[r²SCAN] FeLiO₄P [Pnma]: formation energy per atom = -2.2 eV/atom [observed: formation enthalpy = -1616 kJ/mol (triphylite, 298 K)]
[r²SCAN] MgZnO2 [P3m1]: formation energy per atom = -2.3 eV/atom
[r²SCAN] CsI₃Si [R3m]: formation energy per atom = -0.8 eV/atom